Computed values

formula	case	theory	remark	log D (base 10, D in cm²/s) for the +2 charge state at 100 °C	log D (base 10, D in cm²/s) for the +2 charge state at 200 °C	log D (base 10, D in cm²/s) for the +2 charge state at 300 °C	log D (base 10, D in cm²/s) for the +2 charge state at 400 °C
an O vacancy in amorphous Ga-Zn oxide (Ga:Zn = 2:1)	168-atom sample no. 4	r²SCAN + transition-state theory	a learned potential made the glass; not checked against measurements	-20.4	-16.4	-13.9	-12.1